Calculations on rhombohedral CNH6F [R3m, no. 160] (+1% equibiaxial strain in (0001)) with HSE06+D3 yield a lowest optical phonon at the zone centre (negative if imaginary) of 128.2 cm⁻¹.
With r2SCAN+D3(BJ), we obtain for monoclinic In3AsS2Se4 [Cm, no. 8] a volume of 24.1 Å³ per atom.
Calculations on ScHf3Zr2 [P-62m] with r²SCAN yield a density of states within about 0.2 eV of the Fermi level of 0.625 states/eV per atom, a Drude plasma energy (mean over directions) of 3.159 eV, a Drude plasma energy (in the basal plane) of 3.329 eV, a Drude plasma energy (along c) of 2.788 eV, a resistivity times mean free path, ρλ (mean over directions) of 20.92 10⁻¹⁶ Ω m² and a resistivity times mean free path, ρλ (in the basal plane) of 19.62 10⁻¹⁶ Ω m².
Calculations on tetragonal YTi2N3 [I4/mmm, no. 139] with r²SCAN (remark: without LO-TO splitting) yield a highest zone-center phonon of 607 cm⁻¹.
With GAM, we obtain for monoclinic Ba4Pt [P2/m, no. 10] a computed band gap of 0.00 eV.
Calculations on rhombohedral B2NP [R3m, no. 160] (+3% equibiaxial strain in (10-10)) with r²SCAN yield an energy relative to the unstrained cell of 26.22 meV/atom and a mean in-plane stress, positive in tension of 15.32 GPa.
With MACE-MPA-0 (machine-learned potential), we obtain for TiNbMo3 [R3m] a shear modulus (Hill average) of 81.02 GPa, a Young's modulus (Hill average) of 217.9 GPa, an elastic constant C11 of 333.9 GPa, an elastic constant C12 of 168.2 GPa, an elastic constant C13 of 192.5 GPa and an elastic constant C33 of 331.4 GPa.
Calculations on orthorhombic ScLu2TaO7 [Cmcm, no. 63] with SevenNet-l3i5 (machine-learned potential) yield an elastic Debye temperature of 453.8 K.
With r²SCAN, we obtain for trigonal Nb3TiC2Sn2 [P3m1, no. 156] a lattice constant a of 3.245 Å, a lattice constant c of 13.76 Å, a density of 7.785 g/cm³ and a mean distance to the nearest neighbour of 2.378 Å.
Calculations on tetragonal PtPdSi [P4/nmm, no. 129] with HISS+SOC yield a density of states within about 0.2 eV of the Fermi level of 0.084 states/eV per atom.
Calculations on tetragonal SrPtGe3 [I4mm, no. 107] with PBEsol yield a lowest optical phonon at the zone centre (negative if imaginary) of 89.84 cm⁻¹.
With DD-PBE0, we obtain for tetragonal NaLiRaSnSe4 [I-4, no. 82] (ε = +3.6% along [001], all other strain components zero) a computed band gap of 3.21 eV.
With mBEEF, we obtain for Ta3Sn [Pm-3n] a formation energy of -0.08 eV per atom.
Calculations on tetragonal Ag6TaNbS8 [P-4m2, no. 115] with r2SCAN+D3(BJ) yield a static dielectric constant of 5.1.
With SevenNet-0 (machine-learned potential), we obtain for rhombohedral Ca2Y4SO7 [R3m, no. 160] a lowest optical phonon at the zone centre (negative if imaginary) of 71.35 cm⁻¹.
With PBEsol, we obtain for rhombohedral SrZnC2O6 [R-3, no. 148] a formation energy of -1.92 eV per atom.